[DFT (PBE)] Cu2O (Pn-3m) (remark: doubtful): ΔE_f = -0.37 eV per atom; vs experiment: formation enthalpy -168.6 kJ/mol, or -0.5825 eV/atom (cubic)
[PET-OMat-S (machine-learned potential)] IrCo2Ni (P21/m, monoclinic): ΔE_f = 0.03 eV per atom
[PET-MAD-S 1.6 (machine-learned potential)] Ta2Nb2PN3 (C2, monoclinic): ΔE_f = -0.99 eV per atom
[PET-OMat-S (machine-learned potential)] Cu2AlBSe4 (I-4, tetragonal): ΔE_f = -0.35 eV per atom
[DFT (PBE)] ordered Hf0.25Zr0.25Ti0.5Si (Pm, monoclinic): ΔE_f = -0.81 eV per atom
[r2SCAN meta-GGA] ordered Ba0.5Sr0.5Zr0.5Ti0.5O3 (F-43m, cubic): ΔE_f = -3.50 eV per atom
[MACE-MPA-0 (machine-learned potential)] Y3TaO7 (Cmcm, orthorhombic): ΔE_f = -3.54 eV per atom
[PET-MAD-S 1.6+D3(BJ) (machine-learned potential)] ZrSn2PtSe8 (P2/m, monoclinic), nanosheet, 1 layer: ΔE_f = -0.60 eV per atom
[DFT (PBEsol)] Mg6SeSTe4 (C2/m, monoclinic): ΔE_f = -0.97 eV per atom
[DFT-LDA] Cs4WSeO6 (P3): ΔE_f = -1.87 eV per atom
[AM05] Sc3GaO6 (R3): ΔE_f = -3.14 eV per atom
[DFT (PBEsol)] Hf2NbN3 (Immm, orthorhombic): ΔE_f = -1.68 eV per atom
[r2SCAN meta-GGA] Ti2Pt2GeSi (R3m) (remark: doubtful: it includes the strain energy of another functional's geometry): ΔE_f = -1.02 eV per atom
[r²SCAN+D3(BJ)] BiBr (C2/m, monoclinic): ΔE_f = -0.67 eV per atom
[MACE-MPA-0 (machine-learned potential)] NiZnS4 (P21/c): ΔE_f = -0.29 eV per atom
[SCAN] Tl2ZnI2Cl2 (P21, monoclinic) (remark: doubtful: it includes the strain energy of another functional's geometry): ΔE_f = -1.03 eV per atom